crystal & space group & system & method & remark & log10 of the equilibrium concentration of dissolved Br in atoms per host atom at 100 °C & log10 of the equilibrium concentration of dissolved Br in atoms per host atom at 400 °C & log10 of the equilibrium concentration of dissolved Br in atoms per host atom at 800 °C \\
\hline
AuAl2 & Fm-3m & interstitial Br, under 1 bar of Br2, if no compound forms & RPBE on rescaled r2SCAN geometries & not checked against measurements; the lowest interstitial has a host atom off its site, which may take a high barrier to reach; in the undisturbed crystal it would dissolve less, bind to vacancies much more strongly and perhaps move faster & -47.0 & -27.8 & -18.8 \\
molybdenum silicide (Mo$_3$Si) & Pm-3n & interstitial bromine atom, under 1 bar each of HBr and H2, if no compound forms & RPBE on rescaled r2SCAN geometries & not checked against measurements; the small cell strains the interstitial, raising its energy & -144.2 & -82.3 & -53.6 \\
TiSi & Pnma & interstitial Br, Br takes a site of Si and pushes that atom out, under 1 bar of Br2, if no compound forms & PBEsol on rescaled r2SCAN geometries & not checked against measurements; the lowest interstitial has a host atom off its site, which may take a high barrier to reach; in the undisturbed crystal it would dissolve less, bind to vacancies more strongly and perhaps move faster; the small cell strains the interstitial, raising its energy & -86.1 & -49.8 & -33.0 \\